Task: estimate the DFT (LDA) result for a two-dimensional (2D) nanosheet of Si₃H.
Answer: calculated maximum gap around the Fermi energy 0.740 eV and calculated energy of the lowest unoccupied state relative to the highest occupied state 0.740 eV

Q: What does DFT-PBE give for a neutral As-site vacancy (V_As) (site 2 of 4) in gallium aluminum arsenide (Ga₂Al₅As₇) (P1) (28-atom host supercell)?
A: The calculated maximum gap around the Fermi energy is 0.551 eV and the calculated energy of the lowest unoccupied state relative to the highest occupied state is 0.000 eV.